DFT results

Sc4Pd2AgZn in R-3m / r²SCAN / bare intraband plasma frequency ħω_p: 4.80 eV / lowest of the three principal unscreened plasma energies: 4.60 eV / lowest plasmon frequency: 12.14 eV / −Re(ε)/Im(ε) at a wavelength of 633 nm: 0.56 / percentage of solar radiation absorbed by an opaque slab: 40 % / fraction of daylight transmitted by a 10-nm-thick film: 58 %